{"compound": "Ni3IrSb8", "space_group": "P2/m", "method": "r2SCAN", "density [g/cm³]": 8.61, "energy above competing phases [meV/atom]": 29, "cohesive energy [eV/atom]": 3.70, "states at Fermi level [per eV per atom]": 0.35}
{"compound": "Ir2OS3", "space_group": "Pnma", "method": "r²SCAN+rVV10", "density [g/cm³]": 9.12, "energy above competing phases [meV/atom]": 83, "cohesive energy [eV/atom]": 5.12}
{"compound": "Lu2MoO5", "space_group": "P2/m", "method": "r2SCAN", "density [g/cm³]": 8.66, "energy above competing phases [meV/atom]": 42, "cohesive energy [eV/atom]": 6.75}
{"compound": "NaGa2Cr2O4", "space_group": "P-3m1", "method": "r²SCAN+U", "density [g/cm³]": 5.15, "states at Fermi level [per eV per atom]": 0.076}
{"compound": "manganese germanium nitride", "space_group": "Pmc2_1", "method": "r2SCAN", "density [g/cm³]": 5.52, "cohesive energy [eV/atom]": 4.56, "lab value": "MnGeN2 (MgGeN2 type, orthorhombic, Pna21): density = 5.388 g/cm³ (calculated from unit cell)"}
{"compound": "Y2TiN2", "space_group": "C2", "method": "r2SCAN", "density [g/cm³]": 5.42, "energy above competing phases [meV/atom]": 50, "cohesive energy [eV/atom]": 6.06, "states at Fermi level [per eV per atom]": 0.34}
{"compound": "YMg2O2(PO4)", "space_group": "P-1", "method": "r²SCAN+rVV10", "density [g/cm³]": 3.98, "energy above competing phases [meV/atom]": 67, "cohesive energy [eV/atom]": 6.02}
{"compound": "FeRu3Al2", "space_group": "P4/mmm", "method": "r2SCAN", "density [g/cm³]": 8.71, "energy above competing phases [meV/atom]": 27, "cohesive energy [eV/atom]": 5.60, "states at Fermi level [per eV per atom]": 0.69}
{"compound": "TiW3Si2", "space_group": "P1", "method": "r2SCAN", "density [g/cm³]": 12.47, "energy above competing phases [meV/atom]": 38, "cohesive energy [eV/atom]": 6.65, "states at Fermi level [per eV per atom]": 0.52}
{"compound": "MgMnTa2Se6", "space_group": "R-3m", "method": "r²SCAN+rVV10", "density [g/cm³]": 7.40, "energy above competing phases [meV/atom]": 185, "cohesive energy [eV/atom]": 4.68, "states at Fermi level [per eV per atom]": 0.11}
{"compound": "Sc3BSe6", "space_group": "P-3", "method": "r²SCAN+rVV10", "density [g/cm³]": 4.42, "energy above competing phases [meV/atom]": 95, "cohesive energy [eV/atom]": 4.95}
{"compound": "La2Ni17", "space_group": "P6/mmm", "method": "r2SCAN", "density [g/cm³]": 8.72, "energy above competing phases [meV/atom]": 109, "cohesive energy [eV/atom]": 4.62, "states at Fermi level [per eV per atom]": 0.99}
{"compound": "nickel(III) oxide", "space_group": "R-3c", "method": "r2SCAN", "density [g/cm³]": 6.17, "cohesive energy [eV/atom]": 4.63, "states at Fermi level [per eV per atom]": 0.32, "lab value": "Ni2O3 (phase not stated): density = 4.8 g/cm³"}
{"compound": "Nb2VO7", "space_group": "P21/c", "method": "r²SCAN+U+rVV10", "density [g/cm³]": 5.15, "energy above competing phases [meV/atom]": 25}
{"compound": "CuFeO(OH)2F", "space_group": "P1", "method": "r²SCAN+U+rVV10", "density [g/cm³]": 4.59, "energy above competing phases [meV/atom]": 28}
{"compound": "ScVGe", "space_group": "P-62m", "method": "PBEsol", "density [g/cm³]": 5.54, "energy above competing phases [meV/atom]": 119, "states at Fermi level [per eV per atom]": 0.40}